{"compound": "Mg6Ir2Rh", "system": "(0001)-oriented film, ~8 Å thick, indexed on the ordered crystal's axes, outermost Mg replaced by Ag", "method": "optB88-vdW", "work function Φ [eV]": 4.43}
{"compound": "cubic Mg2Ge", "method": "PBEsol", "remark": "doubtful: the gap is so narrow that the bands may be crossed or inverted", "calculated lowest direct bandgap [eV]": 1.050, "experiment": "smallest direct gap 1.64 eV"}
{"compound": "orthorhombic Ba3SnO", "space_group": "Imma", "system": "N_O, 1 out of 6", "method": "MACE-MPA-0 (machine-learned potential)", "substitution energy [eV]": 4.12}
{"compound": "double perovskite Sr2YSbO6(010) surface", "system": "slab thickness = 5.9 Å", "method": "MACE-MPA-0 (machine-learned potential)", "surface energy [J/m^2]": 1.13}